## Ca5As4P4 (C2/m), (131) surface, ending in P over As
r²SCAN results
outer atoms move out from slab middle (P): -0.66 Å

## Na₃HoCl₆(010) surface (P2₁/c), terminated by Cl over Cl
r2SCAN+rVV10 results
outer atoms move out from slab middle (Cl): -0.18 Å

## ramanite-(Rb) (RbB₅O₆(OH)₄·2H₂O), (100) facet, terminated by H over O, O (out of O₂H), OH (out of O₂H), B, B and O
r2SCAN+rVV10 results
outer atoms move out from slab middle (H): -0.05 Å

## Sr₄Te₃S(010) surface (P2/c), terminated by 2 Te over 2 Sr
r2SCAN+rVV10 results
outer atoms move out from slab middle (Te): 0.06 Å

## tetragonal Rb₂KScF₆(001) surface, terminated by half a plane of Rb over F
r²SCAN results
outer atoms move out from slab middle (Rb): -0.49 Å

## SrMgCoF₆(101̄2) surface (P3̄1c), terminated by 2 F over 2 F and MgCo
r2SCAN+U results
outer atoms move out from slab middle (F): -0.04 Å

## La₃SbS₆(010) surface (Cmc2₁), terminated by Sb over 2 S, S and 3 La
r2SCAN+rVV10 results
outer atoms move out from slab middle (Sb): -1.34 Å

## Zr2S (Pnnm), (100) surface, ending in half a plane of S over Zr, S, Zr, Zr, Zr, ZrS, Zr, Zr, ZrS, Zr, Zr, Zr, S, Zr and 2 S
r²SCAN results
outer atoms move out from slab middle (S): -0.17 Å

## ScCoSi2 (Cmcm), (010) surface, ending in Sc over 2 Si
r²SCAN results
outer atoms move out from slab middle (Sc): -0.05 Å

## Zr₄NbC₅(101) surface (I4/mmm), terminated by half a plane of C over Zr, C, Zr, C and Nb
r²SCAN results
outer atoms move out from slab middle (C): -0.36 Å

## pyrite-type SiN₂(201) surface, terminated by N over N and 2 Si
r²SCAN results
outer atoms move out from slab middle (N): -0.01 Å

## rhodium(III) oxide(II), (100) facet, terminated by O over Rh
r²SCAN results
outer atoms move out from slab middle (O): -0.04 Å

## cobalt disilicide (CoSi₂) (Cmce), (001) facet, terminated by half a plane of Si over Si
r²SCAN results
outer atoms move out from slab middle (Si): -0.25 Å

## HoAuPb(110) surface (F4̄3m), terminated by HoAuPb over HoAuPb
r²SCAN results
outer atoms move out from slab middle (Ho): -0.16 Å
outer atoms move out from slab middle (Au): -0.03 Å
outer atoms move out from slab middle (Pb): 0.36 Å

## Zr2Pd2GaBi (I-42d), (101) surface, ending in half a plane of Pd over ZrBi, Pd and ZrGa
r²SCAN results
outer atoms move out from slab middle (Pd): -0.25 Å

## LaMnSbO₆(112̄0) surface (P312), terminated by O over O and O
r2SCAN+U results
outer atoms move out from slab middle (O): -0.06 Å